Calculated properties

crystal & symmetry & case & method & remark & result \\
\hline
InGaZnO$_{4}$ in the amorphous state & - & Ga atom (with a share of the trapped electrons; neighbours O at 1.82, 1.87 and 1.94 Å; nearest metal In at 2.57 Å; 2.69 Å from the defect) at an O vacancy holding one H (charge -1; as H on metal; the missing O was bonded to 1 In, 1 Ga and 2 Zn; nearest metals Zn at 1.9 Å, Zn at 2.1 Å, In at 2.7 Å, Ga at 2.7 Å and Zn at 3.1 Å) & r²SCAN ΔSCF & not checked against measurements; a learned potential made the glass; metals trap two of the electrons, and in HSE06 such forms are almost never as stable as charge +1; without the cell's charged background, about 0.2 eV higher per unit of positive charge & core-electron binding energy shift ΔCEBE of Ga 2p from the Ga mean in the defect-free film -0.67 eV \\
GaN & - & Ca substitutional on Ga, charge -1, atom: Ga with 4 N at 1.88 to 1.96 Å, 3.2 Å from the defect & PBEsol ΔSCF on r²SCAN geometries & such values missed their lab check, which had only other elements & Ga 2p BE shift vs. pristine crystal -0.49 eV \\
beta-Ga2O3 & C2/m & vacancy of O, charge 0, on the O site with 3 Ga at 1.84 to 1.94 Å, atom: Ga with 3 O at 1.88 to 1.93 Å and 1 Ga at 2.51 Å, 1.6 Å from the defect & HSE06 ΔSCF on r²SCAN geometries & such values missed their lab check, which had only other elements & Ga 2p BE shift referenced to the same crystallographic site in the pristine host -0.42 eV; ΔE$_{B}$(Ga 2p) relative to the perfect-crystal Ga site average -0.38 eV \\
amorphous InGaZnO_x (In/Ga/Zn molar ratio 1/4/1) & - & Ga atom (with a share of the trapped electrons; neighbours O at 1.91, 1.99, 2.05 and 2.06 Å; nearest metal Ga at 2.51 Å; 1.42 Å from the defect) at an O vacancy (charge 0; the missing O was bonded to 3 Ga; nearest metals Ga at 1.4 Å, Ga at 1.6 Å, Ga at 2.1 Å, Ga at 2.8 Å and Ga at 3.4 Å) & HSE06 ΔSCF on r²SCAN geometries & not checked against measurements; a learned potential made the glass & core-electron binding energy shift ΔCEBE of Ga 2p from the Ga mean in the defect-free film -0.43 eV \\